Calculated properties

crystal; symmetry; case; method; electron affinity [eV]
monoclinic Sr2NiUO6; P2_1/c, monoclinic; (001) slab, outermost layer a half-occupied layer of Sr2O2, subsurface 2 O, from the bulk band edges; r2SCAN+U; 1.8